Computed values

[HSE] RuNiLaBaO6 [I-4, No. 82] (remark: doubtful: the run may have ended in a false, metastable or unconverged electronic or spin state): maximum local spin moment = 1.711 μ_B
[SCAN+rVV10] Ni-Co-Al compound Ni2CoAl3 [P4/mmm, No. 123]: formation energy per atom = -0.74 eV per atom
[SCAN] KAuCl4 (potassium gold chloride) [C2/c, No. 15] (remark: doubtful): me* = 4.97 mₑ
[GGA-PBEsol] Fe3GaC2 (iron gallium carbide) [P63/mmc, No. 194]: transverse acoustic velocity vT in polycrystalline form = 3.269 km s⁻¹, θD^el = 513.7 K
[r²SCAN] Rb3NiO2 (rubidium nickel oxide) [P42/mnm, No. 136], nonmagnetic calculation: density of electronic states g(E) within roughly 0.4 eV on either side of the Fermi level = 0.929 states/eV per atom, energy with respect to the ferromagnetically initialized state = 541.0 meV per Ni atom
[GGA-PBEsol] Pt-Co-Ni compound Pt2Co7Ni [P3m1, No. 156], at 20 GPa: cell volume per atom = 10.8 Å³ per atom
[r2SCAN+SOC] Y2La4Si3Se3 [C2/m, No. 12]: cell volume per atom = 28.3 Å³ per atom
[MACE-MPA-0 (machine-learned potential)] LiAgC2 (lithium silver carbide) [P-6m2, No. 187]: cell volume per atom = 17.9 Å³ per atom
[GGA-PBEsol] CaRhAs (calcium rhodium arsenide) [P213, No. 198], at 6 GPa: density of electronic states g(E) within roughly 0.4 eV on either side of the Fermi level = 0.335 states/eV per atom
[HSE] CoNiAs (cobalt nickel arsenide) [F-43m, No. 216]: density of electronic states g(E) within roughly 0.2 eV on either side of the Fermi level = 0.373 states/eV per atom, average band velocity magnitude at EF = 6.225 10⁵ m/s
[SOGGA] RhMnSe4 (rhodium manganese selenide) [C2/m, No. 12]: magnetization M = 0.45 μ_B/atom
[r²SCAN] PdCs2F3Cl [Amm2, No. 38] (remark: doubtful): directionally averaged hole effective mass (harmonic mean) = 3.120 mₑ
[rev-vdW-DF2] CrV2S4Se2 [P3m1, No. 156], +2.25% equibiaxial strain in (0001): cell volume per atom = 18.6 Å³ per atom
[PBEsol+D3(BJ)] Sb2SeS2, ultrathin sheet, biaxially strained in plane by +3%: computed minimum direct band gap = 0.952 eV
[v2-sregTM] CaCoNiSi2 (calcium cobalt nickel silicide) [P42/mmc, No. 131]: density of electronic states g(E) within roughly 0.2 eV on either side of the Fermi level = 0.714 states/eV per atom
[mBEEF] Ta-Cu compound TaCu [Pm-3m, No. 221]: cell volume per atom = 14.5 Å³ per atom